Calculated properties

At the optB88-vdW//rev-vdW-DF2 level, AlH(CH₃)₂* ⟶ AlH(CH₃)* + CH₃* on Al/Co-terminated CoAl(110) with a CH₂CHCH₂ areal density of 3.3 per nm² (supercell area of 0.91 nm²) (remark: the same calculation in rev-vdW-DF2 missed its lab check on clean surfaces' barriers; the saddle has no imaginary mode on a rigid slab; the barrier may be too low, as DFT didn't follow the whole path) shows an energy barrier for the surface reaction from the adsorbed initial state of 1.17 eV, an Ea,rev (from separately adsorbed products) of 1.79 eV and a transition-state energy referenced to the vapour-phase reactant of -1.17 eV.
According to PBE0-D3(BJ)//ωB97X-D3(BJ), the gas-phase ion-pair formation e⁻ + In(NMe2)2 → In(NMe2)⁻ + NMe2⁺ (rearranged) + e⁻ (remark: not checked against measurements) has a thermodynamic threshold energy at 0 K of 6.25 eV.
At the LAK on r2SCAN geometries level, a Ga atom (bonded to 4 O; 3.83 Å from the defect) at an O vacancy holding one H (charge -1; as H on metal; the missing O was bonded to 3 Ga; nearest metals Ga at 1.5 Å, Ga at 1.5 Å, Ga at 1.8 Å, Ga at 3.3 Å and Ga at 3.5 Å) in a-GaZnO (Ga:Zn = 5:1) (remark: such values missed their lab check; a learned potential made the glass; metals trap two of the electrons) shows a ⁷¹Ga C_Q of -16.4 MHz.
According to rev-vdW-DF2, the reaction HI* → H* + I* on Si-terminated MnP-type RhSi(011) (axes b < a < c) precovered with 8.8 I per nm² (supercell area of 1.58 nm²) (remark: not checked against measurements; the layer rearranges into a higher form than its reference, and a lower one may exist) has a reaction energy relative to isolated adsorbed species, without coadsorbate interactions of 0.01 eV.
At the HSE06 on r2SCAN geometries level, an H atom (neighbours Ga at 1.62 Å (which has 4 O), In at 2.04 Å (5 O); nearest O at 2.41 and 2.42 Å) at interstitial H (charge -1; as H on metal; nearest metals Ga at 1.6 Å, In at 2.0 Å, Ga at 2.7 Å, In at 2.7 Å and Ga at 3.3 Å) in a-InGaO (In:Ga = 1:1) (remark: such values missed their lab check, which had only other elements; a learned potential made the glass; usually not the lowest form at this charge) shows a ²H C_Q of 0.082 MHz and an electric-field-gradient (EFG) asymmetry η of 0.14.
According to DD-r2SCAN, the C_{O} defect in bixbyite indium oxide (Ia3̄, cubic) (total magnetic moment 0 μB for q = +6 and 1 μB for q = +5) (remark: it has rearranged away from the named sites; one charge is never the lowest (negative U); an unsure charge correction) has a ΔQ in the one-dimensional configuration coordinate diagram (+6/+5) of 3.26 amu^½ Å and a largest single-atom relaxation between charge states +6 and +5 of 0.18 angstrom.
According to r2SCAN meta-GGA, an excess P atom in non-crystalline Mo₂C (inserted into the largest voids, then relaxed, average over sites) (remark: this method missed its lab check; a learned potential made the glass; single hops understate the barrier to diffusion) has a lowest barrier for a single hop of 1.38 eV and a solution energy at the easiest hop's saddle against bulk P of 1.11 eV.
According to r2SCAN + T-matrix, Mo on Al's site in wurtzite AlN (P63mc) (charge -1, 4 unpaired electrons) (remark: not checked against measurements; the defect's scattering is probably a little low; a charged defect's resonance can depend on the cell's size; leaves out scattering by the defect's spin or reorientation; rough, as an atom is too loosely held to be harmonic) has a first (lowest) phonon-scattering resonance frequency, from phase shifts, whether sharp or broad of 1.6 THz.
At the HSE06 on r2SCAN geometries level, an O atom (bonded to 2 Ga and 2 Zn; 2.65 Å from the defect) at an O vacancy (charge +2; the missing O was bonded to 1 Ga and 3 Zn; nearest metals Zn at 2.3 Å, Zn at 2.4 Å, Zn at 2.7 Å, Ga at 3.0 Å and Ga at 3.5 Å) in amorphous Ga-Zn oxide (Ga:Zn = 1:2) (remark: such values missed their lab check; a learned potential made the glass) shows a C_Q (e²qQ/h) of ¹⁷O of -2.52 MHz.
According to LAK on r2SCAN geometries, a Zn atom (bonded to 4 O; 3.59 Å from the defect) (the higher in coupling of 2 such) at an O vacancy (charge +2; the missing O was bonded to 1 In and 3 Zn; nearest metals Zn at 2.4 Å, Zn at 2.5 Å, Zn at 2.7 Å, Zn at 3.1 Å and In at 3.1 Å) in a-InZnO (In:Zn = 1:5) (remark: such values missed their lab check; a learned potential made the glass; includes a lasting rearrangement of the glass) has a QCC C_Q for Zn-67 of 25.0 MHz.
At the rev-vdW-DF2 level, Ni(acac)2 adsorbed on Al-terminated NiAl(100) (acac: acetylacetonate) (remark: this method missed its lab check on binding energies) shows a Gibbs free energy change on adsorption (harmonic) at 200 °C and 10 Pa of -5.09 eV, a Gibbs free energy change on adsorption (harmonic) at 300 °C and 10 Pa of -4.73 eV and a Gibbs free energy change on adsorption (harmonic) at 400 °C and 10 Pa of -4.38 eV.
According to r2SCAN+rVV10, the ligand transfer F* + BBr3 → Br* + BFBr2, which hands Br to a top La atom (originally bonded to 9 F) on LaF₃(0001) facet (1.33 nm² supercell) has a r(Br–La) for the newly formed bond, product of 3.24 angstrom.